amorphous-phase InGaZnO$_{4}$, Ga atom (bonded to 4 O; 3.90 Å from the defect) at an O vacancy holding one H (charge +1; as H on metal; the missing O was bonded to 1 In and 2 Zn; nearest metals Zn at 2.0 Å, In at 2.1 Å, Zn at 2.3 Å, Ga at 2.8 Å and Ga at 3.0 Å) / DFT (r2SCAN) (remark: such values missed their lab check; a learned potential made the glass) / ⁷¹Ga NMR quadrupolar coupling parameter C_Q 11.1 MHz / EFG asymmetry parameter η 0.45